Computed values

Crystal & Space group & Case & Theory & Result \\
\hline
(110)-oriented Sr3Pd4As4 surface & Pmmm, no. 47 & - & r²SCAN & electron work function 3.55 eV \\
La3Pt2Zn3 & Cmcm & (010) surface & r²SCAN & electron work function 3.06 eV \\
UZnGe2 & P4/mmm, no. 123 & - & r²SCAN & enthalpy of formation -0.32 eV per atom \\
(11-20)-oriented Ti2TaMo2 surface & R-3m, no. 166 & - & PET-MAD & ΔE_ads of undissociated H2O (relaxed and computed with an ML potential) -0.82 eV \\
CaBeO2 & P3121, no. 152 & - & r²SCAN & crystal density 3.21 g cm⁻³; ΔE vs. competing phases 33 meV/atom; energy of cohesion 5.96 eV per atom \\
Cd2ZnS3 & Imm2, no. 44 & - & evGW0 & calculated band gap 2.78 eV \\
MoMn3Ni12 & P4/mmm, no. 123 & - & r²SCAN & B_0 201 GPa \\
Mn8Ni9Al18Bi & C2/m, no. 12 & - & r²SCAN & volume 13.4 Å³ per atom \\